Computed values

When a substitutional Na impurity at the Mg site (Na_Mg) (site 1 of 2) in CsH3Mg (R-3m) (Na doping level: 8.33%) is calculated with optB88-vdW (remark: doubtful), the total spin magnetic moment of the cell is 0.343 μ_B and the maximum site-projected spin moment is 0.032 μ_B.

We ran r²SCAN on CsCl-type CdYb (remark: doubtful) and found that its DOS near EF (about ±0.4 eV) is 5.423 states/eV per atom.

When the GeHfO8Ti2(010) surface (Immm) (9.7 Å thick) is calculated with HISS, the calculated min. direct gap is 3.842 eV.

We ran r²SCAN on the Ag4Cu3(001) surface (C2/m) (15.1 Å thick) and found that its surface energy γ is 1.06 J/m2.

When MnSe4Sn (P2/m) is calculated with LDA (remark: doubtful: it includes the strain energy of another functional's geometry), the formation enthalpy is -0.27 eV atom⁻¹.

When ordered Hf0.8Zr0.2S0.4Se1.6 (P3m1) is calculated with rVV10, the calculated widest band gap in the vicinity of the Fermi level is 0.333 eV and the calculated energy separation between the highest filled and lowest empty states is 0.333 eV.

We ran N12-SX on the (001) surface of FeAsTe (P21/c) (11.2 Å film) and found that its calculated band gap is 0.00 eV.

We ran r²SCAN on a 2D form of Ag2Br6Mo (R-3) (2-layer) and found that its total magnetic moment per atom is 0.22 μB/atom.

When the AsCuGeZr(100) surface (P4/nmm) (5.5 Å thick) is calculated with r²SCAN, the DOS near EF (about ±0.2 eV) is 0.684 states/eV per atom.

When the (11-20) surface of PtPdAgB (R3m) (4.6 Å film) is calculated with BLYP, the calculated band gap is 0.00 eV.

When a substitutional Co impurity at the Pd site (Co_Pd) (5-fold site) in AgCa2Pd3Sb4 (C222) (1/9 substitution) is calculated with PBEsol, the ΔE_sub is 0.69 eV.

When a neutral F interstitial in CuF3 (Im-3) (32-atom cell) is calculated with PBEsol (remark: doubtful: the cells may differ in a second way, such as a distortion that only some of them made, so their differences needn't come from the stated change), the DOS near EF (about ±0.4 eV) is 0.520 states/eV per atom.

When a neutral C vacancy (site 2 of 2) in Si7C3 (I-4m2) (50-atom cell) is calculated with GFN1-xTB (tight binding), the DOS near EF (about ±0.4 eV) is 0.118 states/eV per atom.

When YB (R-3m) is calculated with HSE06, the DOS near EF (about ±0.4 eV) is 0.600 states/eV per atom.

When a substitutional Ta impurity at the Hf site (Ta_Hf) in tetragonal HfO3Sr (I4/mcm) (Ta doping level: 25%) is calculated with AM05 (remark: doubtful), the total spin magnetic moment of the cell is 0.209 μ_B and the maximum site-projected spin moment is 0.113 μ_B.

When the ordered PbS0.25Se0.75(010) surface (C2/m) (4.3 Å thick) is calculated with HSE06, the calculated min. direct gap is 2.294 eV.

We ran HISS on CuPd3Pt2 (P4/mmm) and found that its DOS near EF (about ±0.4 eV) is 0.770 states/eV per atom.

When a (001) film of Sc3Zr2Co2 (about 15 Å thick (on the ordered crystal's own axes)) is calculated with PBEsol, the unit cell dimension a is 3.241 Å, the b-axis length is 10.90 Å, the mean distance to the closest neighbouring atom is 2.507 Å and the thickness between the outermost atoms is 13.56 Å.

When a (101) film of MoSi2 (about 12 Å thick, with Al for the outermost Si) is calculated with r²SCAN, the DOS near EF (about ±0.2 eV) is 0.694 states/eV per atom.

We ran N12-SX on the AlCsH2(100) surface (Cmcm) (5.9 Å thick) and found that its calculated band gap is 0.85 eV.

When Pb substituting for Sn in Ba3TiSn2O9 (P-3m1) (1 in 4) is calculated with SCAN+rVV10 (remark: doubtful: it includes the strain energy of another functional's geometry), the ΔE_sub is 3.10 eV.

We ran r²SCAN on a neutral vacant Zr site (Va_Zr) (next to 3 C and 3 N) in C3N4Zr8 (C2/m) (30-atom supercell) and found that its avg. 1NN radial relaxation around the defect (+ outward, − inward) is 0.091 Å and its largest displacement of a host atom is 0.117 Å.

When ilmenite CdO3Sn (R-3) is calculated with DD-PBE0, the calculated widest band gap in the vicinity of the Fermi level is 3.265 eV and the calculated energy separation between the highest filled and lowest empty states is 3.265 eV. As measured, it has a band gap of 3.07 eV (ilmenite).

When the AuCl2K(100) surface (C2/m) (4.1 Å thick) is calculated with HSE06, the ionization potential is 6.97 eV.